| Crystal | Space group | Method | Result |
|---|---|---|---|
| bismuth vanadium tetraoxide | Pnna | DFT-r2SCAN | energy separation between the two highest valence bands 0.02 eV |
| FrPd$_2$F$_5$ | Imma | DFT-r2SCAN | theoretical smallest direct gap 1.06 eV; theoretical electronic band gap E$_g$ with SOC included 0.97 eV |
| WMo3 | Cmmm | DFT-r2SCAN | enthalpy of formation 0.00 eV/atom |
| TlI-type thallium monobromide | - | r2SCAN+rVV10 | density of states effective mass of holes 0.81 m_e; 300 K effective density of valence-band states N$_V$ 1.8e+19 cm⁻³; energy separation between the two highest valence bands 0.08 eV |
| Ta$_2$RhIrSn$_2$ | Pm | DFT-r2SCAN | hole effective mass along the b axis 0.89 m_e; m* of holes at 14° from the a-axis 0.94 m_e; m* of holes at 14° from the normal to (001) 1.0 m_e |
| BaMg2Ni | Cmcm | DFT-r2SCAN | ε″ (interband, 0.5 eV) 60; ε″ (interband, 0.75 eV) 43; ε″ (interband, 1 eV) 27; ε″ (interband, 1.25 eV) 23; ε″ (interband, 1.5 eV) 17; ε″ (interband, 2 eV) 15 |
| C$_{20}$H$_{12}$Br$_5$I | P$\bar{1}$ | r2SCAN+rVV10 | average Bader charge of C -0.03 e; average Bader charge of H 0.08 e; average Bader charge of I 0.15 e; average Bader charge of Br -0.10 e |
| ordered SrAu$_2$In$_{1.5}$Al$_{0.5}$ | P$\bar{4}$m2 | DFT-r2SCAN | volume per atom 24.2 Å³ per atom |
| LaNi$_4$Zn$_8$ | I4/mmm | DFT-r2SCAN | 5d-projected local density of states at the Fermi level per eV per lanthanum atom 1.50; 4f-projected local density of states at the Fermi level per eV per lanthanum atom 0.076; 3d-projected local density of states at the Fermi level per eV per nickel atom 0.67; 3d-projected local density of states at the Fermi level per eV per zinc atom 0.016 |
| RbTiPo₂ | C2/c | r2SCAN+rVV10 | volume per atom 40.1 Å³ per atom |
| AmBrCl$_2$ | Pm | r2SCAN+rVV10 | net magnetic moment μ 1.50 μB/atom |
| V$_4$AuC$_2$Sb | P$\bar{6}$m2 | DFT-r2SCAN | net μ$_{spin}$ (SOC) 0.73 μB per formula unit |
| Sc$_4$Hf$_4$Zr | C2/m | DFT-r2SCAN | intraband plasma frequency 2.52 eV; √⟨v_F²⟩ 2.50 ×10⁵ m/s; product of electrical resistivity ρ and carrier mean free path λ 20.3 ×10⁻¹⁶ Ω m²; lowest plasma frequency ω$_p$ 1.59 eV; maximum plasma frequency 3.34 eV; product of bulk resistivity and mean free path (ρ$_{0λ}$) along the optimal axis 11.7 ×10⁻¹⁶ Ω m² |
| CrThSe3 | Pnma | DFT-r2SCAN | magnitude of e²qQ/h at the Th site 1563 MHz; highest NQR transition frequency for Th 455 MHz |
| Ca$_3$Pd$_8$Zn | R3m | DFT-r2SCAN | spectral extent of optical hyperbolicity 0.00 eV; average interband ε₂ between 800 and 2500 nm 45 |
| Ca$_2$Pd$_2$Ga | Immm | DFT-r2SCAN | ε′(633 nm) -5.6; Im(ε) at 633 nm 8.5 |